optB88-vdW on rev-vdW-DF2 geometries run on pristine (111) facet of Cu, ordered monolayer of the sulfonic acid C12H26O3S (R-SO3H → RSO3* + ½ H2, R = dodecyl), grafting density 4.55 molecules/nm², 1 per simulation cell (remark: not checked against measurements; noisy by about 0.05 eV) finished: work function Φ of the uncoated substrate = 5.09 eV